First-principles data

optB88-vdW run on Au4Ag3Al [P4/mmm], neutral Al-on-Au antisite (12-fold site), 32-atom cell, from the pure elements (remark: doubtful: it includes the strain energy of another functional's geometry) finished: formation energy = -0.23 eV